We ran ωB97M-V//ωB97X-D3(BJ) on the gas-phase ion-pair formation e⁻ + FeCp(SiH3)(CO) → Fe(SiH3)(CO)⁺ (rearranged) + Cp⁻ + e⁻ (remark: not checked against measurements; a ground state's spin is unsure; spin-contaminated) and found that its thermochemical onset at 0 K is 8.92 eV.
We ran LC-ωPBE-D3(BJ)/SMD//B3LYP-D4 on H3PO4 attack on a Ga(OH)2(H2O)-PH2 cluster representing GaP with Ga–P bond rupture in aqueous medium (microsolvated by 6 extra waters, 1 mol/L etchant, metal binds the entering ligand first) (remark: this method missed its lab check; the change with temperature is unreliable; the metal has fewer neighbors than in many solids, so may react far more easily than its film; the metal may hold too few waters; ωB97M-V's barriers on metals are below measured ones) and found that its log10 of the Eyring rate constant per bond (s⁻¹) at 80 °C and 1 M etchant is 5.0 and its log10 of the Eyring rate constant per bond (s⁻¹) at 160 °C and 1 M etchant is 6.4.
When an Y–Hf defect pair (YAl–HfAl) in w-aluminum nitride (charge -1, spin 1, about Cs symmetry, nucleus: Al with 4 N at 1.88 to 1.90 Å, 5.44 Å from the atom with the most spin, mean of 2 alike) is calculated with HSE06, the ²⁷Al quadrupolar coupling constant is 1.96 MHz, the asymmetry of the EFG tensor is 0.37, the spin-up minus spin-down electron count in the atom's Voronoi cell is 0.004 electrons, the integrated s spin density inside the atomic PAW sphere is 0.002 electrons and the PAW-sphere p spin population of the atom is 0.002 electrons.
When one V atom on free-standing monolayer 1H-WSe2 with O in place of one Se of the upper face (where it lands from below) is calculated with r2SCAN+rVV10 (remark: this method missed its lab check), the signed height from the midplane of the layer, positive above is -3.03 Å.
We ran PBEsol on HSE06 geometries on a Zr–Ca defect pair (ZrAl–CaAl) in sapphire (alumina) (charge +2, spin 1, about C1 symmetry, nucleus: Ca with 6 O at 2.06 to 2.37 Å, part of the defect, 4.08 Å from the atom with the most spin) (remark: the isotropic part lacks core polarization) and found that its ⁴³Ca Fermi-contact hyperfine constant is -8.07 MHz and its anisotropic ⁴³Ca hyperfine constant b (A∥ = a + 2b) is -1.72 MHz.
When CHC(O)CHCO adsorbed on Rh(100) is calculated with rev-vdW-DF2, the shortest C-Rh distance (adsorbate C, surface Rh) is 1.98 Å, the shortest O-Rh distance (adsorbate O, surface Rh) is 2.12 Å, the longest C-H bond length in the adsorbate is 1.10 Å, the longest C-C bond length in the adsorbate is 1.49 Å and the longest C-O bond length in the adsorbate is 1.32 Å.
We ran HSE06 on r2SCAN geometries on an O atom (bonded to 2 In and 1 Zn; 3.56 Å from the defect) at an O vacancy (charge 0; the missing O was bonded to 3 In; nearest metals In at 2.1 Å, In at 2.2 Å, In at 2.8 Å, In at 3.6 Å and In at 3.6 Å) in amorphous In-Ga-Zn oxide (In:Ga:Zn = 10:1:1) (remark: such values missed their lab check; a learned potential made the glass; it may ionize in a larger cell; includes a lasting rearrangement of the glass) and found that its NQCC C_Q for ¹⁷O is 5.09 MHz.
When an O atom (bonded to 2 In and 2 Zn; 3.32 Å from the defect) at an O vacancy (charge +2; the missing O was bonded to 4 In; nearest metals In at 1.7 Å, In at 2.5 Å, In at 2.7 Å, In at 2.7 Å and Zn at 3.5 Å) in amorphous indium-zinc oxide (1:1 In:Zn) is calculated with r2SCAN (remark: such values missed their lab check; a learned potential made the glass; the structure isn't a minimum in HSE06), the NQCC C_Q for ¹⁷O is -3.95 MHz and the asymmetry ηQ of the quadrupole coupling tensor is 0.41.
We ran ωB97M-V/C-PCM//B3LYP-D4 on the aqueous oxidation of the Si-H bond of SiH(SiH3)2-H (a cluster model of silicon) by HO2⁻ (2 further explicit waters, etchant at 1 mol/L, multistep oxidation) (remark: this method missed its lab check) and found that its reactant-complex free energy at 25 °C, referenced to the free reactants is 26.3 kJ/mol, its G(TS1) − G(separated reactants) for Si–O formation at 25 °C is 26.4 kJ/mol, its Gibbs free energy of the intermediate (adduct) relative to the separated reactants at 25 °C is 18.1 kJ/mol and its relative Gibbs energy of the post-reaction complex (25 °C, separated reactants as zero) is -413.7 kJ/mol.
We ran r2SCAN on a Ga atom (neighbours O at 1.84, 1.85 and 1.87 Å; nearest metal Zn at 2.69 Å; 1.87 Å from the defect) with the most spin in its sphere at an O vacancy holding one H (charge 0; as H on metal; the missing O was bonded to 2 Ga and 1 Zn; nearest metals Zn at 1.7 Å, Ga at 1.9 Å, Ga at 1.9 Å, Ga at 3.1 Å and Zn at 3.3 Å) in amorphous phase of In-Ga-Zn-O with 1:2:1 cation stoichiometry (remark: not checked against measurements; a learned potential made the glass; it may ionize in a larger cell; this method's Ga and In couplings were 30 to 70% too small in two measured radicals; the isotropic part lacks core polarization; this form is never the stable one in HSE06) and found that its ⁶⁹Ga isotropic HFC constant is 2092 MHz, its principal value of A(⁶⁹Ga) with the smallest magnitude is 2033 MHz, its ⁶⁹Ga hyperfine coupling Ayy (intermediate-magnitude principal value) is 2035 MHz and its principal ⁶⁹Ga hyperfine coupling constant of largest magnitude is 2207 MHz.
We ran LAK on r2SCAN geometries on an O atom (bonded to 1 In and 2 Ga at 1.82 to 2.13 Å) in amorphous indium-gallium oxide (1:5 In:Ga) (no defects, quench #6) (remark: such values missed their lab check; a learned potential made the glass) and found that its NQCC C_Q for ¹⁷O is 5.13 MHz.
When a C–C defect pair (CB–CB) in h-boron nitride (experimental lattice parameters, q = +1, point group C_2v) is calculated with HSE06, the C–N separation averaged over 3 neighbouring N atoms around the defect's other C atom is 1.392 Å and the mean C–N distance (one C of the defect pair to 3 N neighbours) is 1.392 Å.